r²SCAN predicts that B2 TiRu (+3.6% biaxial strain in the (111) plane) has a DOS near EF (about ±0.2 eV) of 0.241 states/eV per atom, an average Fermi velocity of 6.424 10⁵ m/s, an E(ε) − E(0) of 39.55 meV atom⁻¹ and an average in-plane stress (tensile positive) of 11.83 GPa.
LDA gives tetragonal Ba₂TiNbO₆ (P4/mmm) a DOS near EF (about ±0.2 eV) of 0.208 states/eV per atom.
PBEsol predicts that cubic TiMoCo₄ (F-43m) has a DOS near EF (about ±0.2 eV) of 1.749 states/eV per atom.
AM05 gives hexagonal YAgMg (P-62m) a DOS near EF (about ±0.2 eV) of 0.977 states/eV per atom.
SCAN gives monoclinic NiMo₃ (P2/m) (on the lattice of WMo3) a DOS near EF (about ±0.2 eV) of 1.020 states/eV per atom and an average Fermi velocity of 3.077 10⁵ m/s.
PBEsol predicts that cubic W₃Ag (Pm-3m) has a DOS near EF (about ±0.2 eV) of 0.539 states/eV per atom and an average Fermi velocity of 6.377 10⁵ m/s.
r²SCAN predicts that C15 TaV₂ (Fd-3m) has a DOS near EF (about ±0.2 eV) of 1.569 states/eV per atom.
PBE+D3(BJ) predicts that hexagonal ReSSe (P6₃mc) (at 2 GPa) has a DOS near EF (about ±0.2 eV) of 0.706 states/eV per atom.